Within HSE06 ΔSCF on r2SCAN geometries, an O atom (of a hydroxyl; neighbours Ga at 1.92 Å (which has 5 O), Ga at 1.99 Å (6 O); H at 0.972 Å; 0.97 Å from the defect) at interstitial H (charge -1; as a hydroxyl; nearest metals Ga at 2.3 Å, Ga at 2.5 Å, Ga at 2.6 Å, Ga at 2.9 Å and Ga at 3.2 Å) in Ga$_{2}$O$_{3}$ in the amorphous phase (remark: a learned potential made the glass; metals trap two of the electrons, and in HSE06 such forms are almost never as stable as charge +1; includes a lasting rearrangement of the glass; without the cell's charged background, about 0.2 eV higher per unit of positive charge) is found to have a core-level O 1s binding-energy shift (relative to its element's mean in the defect-free film) of 0.98 eV. Within rev-vdW-DF2, loss of H from cyclo[C(CH(CH$_{2}$)$_{2}$)CHCC(CH$_{3}$)(O)CHCH]* to the surface, giving cyclo[C(CH(CH$_{2}$)$_{2}$)CCHC(CH$_{3}$)(O)CCH]* + H*, on Ru(10$\bar{1}$5) (remark: this method missed its lab check) is found to have an activation barrier from the adsorbed reactant of 0.78 eV. Within LAK + Boltzmann transport with a constant relaxation time, orthorhombic NbRhSi (space group Pnma, No. 62) (r2SCAN-relaxed structure, b < a < c) (remark: the same calculation in r2SCAN missed its lab check on Hall coefficients for a constant mean free path; the mean Hall coefficient's sign depends on the scattering that is assumed) is found to have an ordinary weak-field Hall coefficient at 295 K (negative if electron-like) (field along a) of -4.06 ×10⁻¹⁰ m³/C, an ordinary weak-field Hall coefficient at 295 K (negative if electron-like) (field along b) of -1.15 ×10⁻¹⁰ m³/C, an ordinary weak-field Hall coefficient at 295 K (negative if electron-like) (field along c) of -19.8 ×10⁻¹⁰ m³/C and an ordinary weak-field Hall coefficient at 295 K (negative if electron-like) (averaged over directions) of -8.35 ×10⁻¹⁰ m³/C. Cu(CH3CH(CH3)NC(CH3)NC(CH3)CH3) adsorbed on Cu(111) was studied in rev-vdW-DF2, where its net Bader charge on the adsorbate equals 0.33 e, its work function change on adsorption (one adsorbate per 1.41 nm²) equals -1.24 eV and its highest harmonic wavenumber of the adsorbate equals 3058 cm-1. Within transition-state theory with Eckart tunneling on CCSD(T)//ωB97X-D3(BJ) (ωB97X-V for some structures), the gas-phase silylation WOF4 + SiH4 → WO(SiH3)F3 + HF (remark: not checked against measurements; its basis overbinds saddles with such heavy atoms, so the barrier is probably too low) is found to have a log10 of the rate constant in cm³ molecule⁻¹ s⁻¹ (100 °C, high-pressure limit) of -39.5, a log10 of the rate constant in cm³ molecule⁻¹ s⁻¹ (200 °C, high-pressure limit) of -33.8, a log10 of the rate constant in cm³ molecule⁻¹ s⁻¹ (300 °C, high-pressure limit) of -30.1 and a log10 of the rate constant in cm³ molecule⁻¹ s⁻¹ (400 °C, high-pressure limit) of -27.4. A Ga atom (bonded to 4 O; 2.70 Å from the defect) at an O vacancy holding two H (charge 0; as two H on metals; the missing O was bonded to 2 Ga and 2 Zn; nearest metals Ga at 1.9 Å, Zn at 2.3 Å, Zn at 2.7 Å, Zn at 3.0 Å and Ga at 3.0 Å) in a-GaZnO (Ga:Zn = 1:1) was studied in LAK on r2SCAN geometries (remark: such values missed their lab check; a learned potential made the glass), where its quadrupole coupling C_Q of ⁷¹Ga equals 11.9 MHz. The reaction Ca* + 2 Hacac(g) → Ca vacancy holding 2 H + Ca(acac)2(g) at a top Ca atom (originally bonded to 5 O) on clean (100) surface of CaO (1.37 nm² surface cell) was studied in r2SCAN+rVV10 (remark: this method missed its lab check on which materials etch), where its overall reaction energy per atom removed equals -0.53 eV. Within r2SCAN meta-GGA, C on N's site next to a vacancy of N in beta-Si3N4 (space group P63/m) (charge +2, C1 but nearly Cs symmetry) (remark: the structure may be metastable in r2SCAN) is found to have a bond length C-Si (the shortest at the defect) of 1.681 Å and a net spin moment of 0 μB. H$_{3}$PO$_{4}$-promoted Si–N bond cleavage by H2O in aqueous solution at a Si(NH$_{2}$)-NH corner of the silicon nitride model cage Si$_{4}$(NH)$_{6}$ (H on the other corners) (associative pathway, 3 additional explicit waters, etchant concentration 1 mol/L) was studied in PBE0-D3(BJ)/SMD//B3LYP-D4 (remark: this method missed its lab check; the change with temperature is unreliable; ωB97M-V's Si-N barriers are far below those from measured etch rates), where its log10 of the Eyring rate per bond in s⁻¹ (80 °C, 1 mol/L of etchant) equals 9.7 and its log10 of the Eyring rate per bond in s⁻¹ (160 °C, 1 mol/L of etchant) equals 9.3. Within HSE06 on r2SCAN geometries, a Zn atom (bonded to 5 O; 3.24 Å from the defect) at interstitial H (charge -1; as H on metal; nearest metals Ga at 1.8 Å, In at 2.1 Å, Zn at 2.6 Å, Zn at 2.7 Å and In at 3.0 Å) in amorphous In-Ga-Zn oxide (In:Ga:Zn = 2:1:1) (remark: such values missed their lab check; a learned potential made the glass; usually not the lowest form at this charge) is found to have a quadrupole coupling C_Q of ⁶⁷Zn of 12.2 MHz. Within r2SCAN+rVV10, Hf(OMe)4 adsorbed on Si0.5Ge0.5(100)-(2×1), with one H on each dimer atom (adsorbed as the whole molecule, 0.82 per square nanometre) (remark: one random arrangement of the alloy; at best metastable, as a reacted form is lower in r2SCAN+rVV10) is found to have a shortest nonbonded distance from adsorbate Hf to surface H of 2.87 Å, a largest change in Hf-O bond length on adsorption of 0.042 Å and a largest change in C-O bond length on adsorption of 0.019 Å. Sn-doped puckered SnSe monolayer, Sn on the Se sublattice, free-standing was studied in dielectric-dependent range-separated hybrid r2SCAN (remark: one charge is never the lowest in HSE06 (negative U); an unsure charge correction; a charge is only barely stable; such values missed their lab check), where its transition level above valence band (+2/+1) equals 0.59 eV, its transition level below conduction band (+2/+1) equals 1.61 eV and its transition level relative to the vacuum level (+2/+1) equals -4.50 eV. Within optB86b-vdW on r2SCAN geometries, cubic hafnium(IV) carbide (space group Fm$\bar{3}$m, No. 225) is found to have a formation energy (against diamond) of -1.05 eV per atom. A Ga atom (neighbours O at 1.83, 1.88 and 1.95 Å; nearest metal Zn at 3.04 Å; 1.77 Å from the defect) with the most spin in its sphere at an O vacancy (charge +1; the missing O was bonded to 3 Ga; nearest metals Ga at 1.8 Å, Ga at 2.4 Å, Ga at 2.8 Å, Ga at 2.9 Å and Ga at 3.1 Å) in In-Ga-Zn oxide (amorphous, 1:4:1 metal atomic ratio) was studied in HSE06 on r2SCAN geometries (remark: not checked against measurements; a learned potential made the glass; this method's Ga and In couplings were 30 to 70% too small in two measured radicals; the isotropic part lacks core polarization; this form is never the stable one in HSE06), where its isotropic ⁶⁹Ga hyperfine coupling equals 3105 MHz, its principal ⁶⁹Ga hyperfine value (smallest in size) equals 3021 MHz, its principal ⁶⁹Ga hyperfine value (middle in size) equals 3023 MHz and its principal ⁶⁹Ga hyperfine value (largest in size) equals 3272 MHz. Within r2SCAN+rVV10, a free-standing (001) slab of polar orthorhombic (Pca21) HfO$_{2}$ with 6 cation layers (polar axis c, 1×2 cell, with 2 × (OH⁻ added on the positive face and H⁺ added on the negative face), doped with 1 Ti for Hf per 52 Å² cell, dopants in the middle layers) (remark: not checked against measurements) is found to have a mean effective coordination number of Ti of 5.3, a mean bond length of Ti of 1.978 Å, a mean Bader charge of Ti of 2.33 e and a mean change in the bond vectors far from the dopants of 0.01 Å. Within HSE06 hybrid DFT, the Σ11 (441)/(-2-25)[1-10] asymmetric tilt grain boundary in diamond-cubic Si (remark: not checked against measurements) is found to have a grain boundary energy of 0.717 J/m². Ge–Ge bond scission by HF$_{2}$⁻ in water for the germanium model cluster Ge(OH)$_{3}$–GeH$_{3}$ (associative pathway, 3 additional explicit waters, etchant concentration 1 mol/L) was studied in LC-ωPBE-D3(BJ)/SMD//B3LYP-D4 (remark: this method missed its lab check), where its Gibbs energy of the product complex relative to the separated reactants (25 °C) equals -2.6 kJ/mol. Within r2SCAN ΔSCF on r2SCAN+rVV10 geometries, a C atom (bonded to H, C and N; one of 2 alike) of intact adsorbed imidazole on dried amorphous SiO2, with strained, exposed Si and 1.4 free OH per nm² (coverage 0.69 per nm²) (remark: its lab check passed, but had no case like this; one small patch, and a learned potential made the glass; the surface is metastable, as it has a lower form) is found to have a core-level C 1s binding energy (from the vacuum level of the adsorbate-free surface, calibrated to one measured line) of 292.65 eV. Within r2SCAN + defect scattering theory, a Cl-for-Al substitution in orthorhombic Cu$_{3}$Al (space group Pmmn, No. 59) (a < b setting) (remark: not checked against measurements) is found to have a residual resistivity in the dilute limit (averaged over directions) of 14.4 μΩ cm per at.%, a residual resistivity in the dilute limit (along a) of 11.6 μΩ cm per at.%, a residual resistivity in the dilute limit (along b) of 16.2 μΩ cm per at.% and a residual resistivity in the dilute limit (along c) of 15.4 μΩ cm per at.%. Within HSE06 on r2SCAN geometries, an O atom (bonded to 1 In and 2 Ga; 3.43 Å from the defect) at interstitial H (charge -1; as H on metal; nearest metals In at 1.8 Å, In at 1.9 Å, Ga at 2.7 Å, Ga at 3.2 Å and In at 3.4 Å) in In-Ga-Zn oxide (amorphous, 2:2:1 metal atomic ratio) (remark: such values missed their lab check; a learned potential made the glass; usually not the lowest form at this charge) is found to have a quadrupole coupling C_Q of ¹⁷O of 5.39 MHz. Within optB88-vdW//rev-vdW-DF2, CH$_{3}$CO* dissociation to CH$_{2}$CO* + H* at the (0001) surface of cobalt (remark: the same calculation in rev-vdW-DF2 missed its lab check) is found to have an activation barrier from the adsorbed reactant of 0.77 eV. The removal of one surface atom as AlF3(g) on initially bare NiAl(110), after adsorbing 13.0 F per nm² (0.92 nm² cell) was studied in rev-vdW-DF2//r2SCAN+rVV10 (remark: not checked against measurements; a rebuilt layer, which a real surface needn't reach; an upper bound), where its removal energy (at the easiest site found, with any ligands taken from the surface) equals 3.01 eV. Within scalar-relativistic Hartree-Fock, a pair of neutral Ca and Ir atoms in vacuum (zero of energy at infinitely separated atoms, lowest electronic state obtained) (remark: not checked against measurements; lacks spin-orbit coupling, which matters here) is found to have an interaction energy (1.6 Å apart) of 9.391 eV, an interaction energy (1.8 Å apart) of 4.687 eV and an interaction energy (2 Å apart) of 2.534 eV. the gas-phase dissociative electron attachment e⁻ + Hf(MeCp)2Me → Hf(MeCp)Me⁻ + MeCp was studied in ωB97M-V//ωB97X-D3(BJ) (remark: not checked against measurements), where its thermochemical threshold energy at 0 K equals 4.34 eV. Within PBE0-D3(BJ)//ωB97X-D3(BJ), the gas-phase oxidative addition Ru(C2H5)Cp(CO) + CH3OH → RuH(C2H5)(CH3O)Cp(CO) (remark: the same calculation in ωB97M-V missed its lab check on activation energies) is found to have an activation enthalpy at 298 K (from separated reactants, singlet path) of 89.1 kJ/mol. Tricarbonyl(cycloheptatriene)molybdenum adsorbed on a full inhibitor layer of (dimethylamino)trimethylsilane (bound by SiMe3(NMe2) + H* → SiC3H9* + C2H7N; 2.7 per nm²), less one molecule per cell, on amorphous Al$_{2}$O$_{3}$ film surface with an areal OH density of 7.2/nm² (1.11 nm² supercell) was studied in r2SCAN+rVV10 (remark: one patch of a glass that a learned potential made; the slab has a lower form), where its shortest distance from the molecule's O to the surface's Al equals 2.08 Å, its height of the precursor's Mo above the undisturbed layer's top heavy atom equals -0.2 Å and its net Bader charge of the adsorbed molecule equals -0.02 e. An O atom (bonded to 1 In, 1 Ga and 1 Zn; 2.84 Å from the defect) at an O vacancy holding one H (charge +1; as H on metal; the missing O was bonded to 1 In, 1 Ga and 1 Zn; nearest metals Ga at 1.5 Å, Zn at 2.4 Å, In at 3.3 Å, Zn at 3.4 Å and Zn at 3.4 Å) in amorphous InGaZnO4 of low density (5.24 g/cm³) was studied in r2SCAN meta-GGA (remark: not checked against measurements; a learned potential made the glass; without the cell's charged background, about 0.2 eV higher per unit of positive charge; with the core hole its sign may differ), where its initial-state O 1s binding-energy shift (relative to its element's mean in the defect-free film) equals -0.20 eV and its initial-state O 1s binding-energy shift (relative to the same atom without the defect) equals 0.08 eV. the reaction Al(iPr-amd)(C2H5)* → Al(C2H5)* + iPr-amd* on Al-terminated θ-CuAl2(001) (iPr-amd: N,N'-diisopropylacetamidinate) was studied in rev-vdW-DF2 (remark: this method missed its lab check; DFT didn't follow the whole path), where its activation barrier from the adsorbed reactant equals 1.06 eV. Within RPBE//rev-vdW-DF2, the reaction SiF2CH3* → CH3* + SiF2* on Mo(110) is found to have an activation barrier from the adsorbed reactant of 0.76 eV. gaseous RhH(CO)2⁺ (doublet, cation of: dicarbonylhydridorhodium) was studied in ωB97X-D3(BJ), where its Hirshfeld charge on the Rh atom equals 0.58 e, its Hirshfeld charge on the H atom equals 0.03 e, its Hirshfeld charge on each carbonyl ligand equals 0.20 e, its Hirshfeld spin population on the Rh atom equals 0.97, its Hirshfeld spin population on the H atom equals 0.00 and its Hirshfeld spin population on each carbonyl ligand equals 0.01. Within r2SCAN-D4//ωB97X-D3(BJ), an intermediate of the gas-phase ligand exchange Rh(C2H4)2Cp + AlCl3 → Rh(C2H4)2Cl + AlCpCl2 (singlet, with both the reactant and the product bonds) (remark: not checked against measurements) is found to have an enthalpy at 298 K relative to the separated reactants of -21.3 kJ/mol. a free-standing (111) slab of polar orthorhombic (Pca21) Hf$_{0.5}$Zr$_{0.5}$O$_{2}$ with 2 cation layers (polar direction c, Hf/Zr/Hf/Zr plane sequence, each surface loses 4 O per 45 Å² cell and gains 2 F per O lost) was studied in r2SCAN+rVV10 (remark: not checked against measurements; it may have no barrier to the lower form; only metastable), where its mean bond length of F bound to 1 cation (at the polarization's negative face) equals 1.88 Å, its mean Bader charge of F bound to 1 cation (at the polarization's negative face) equals -0.64 e, its mean bond length of F bound to 2 cations (at the polarization's negative face) equals 2.08 Å, its mean Bader charge of F bound to 2 cations (at the polarization's negative face) equals -0.72 e, its mean bond length of F bound to 3 cations (at the polarization's negative face) equals 2.20 Å and its mean Bader charge of F bound to 3 cations (at the polarization's negative face) equals -0.77 e.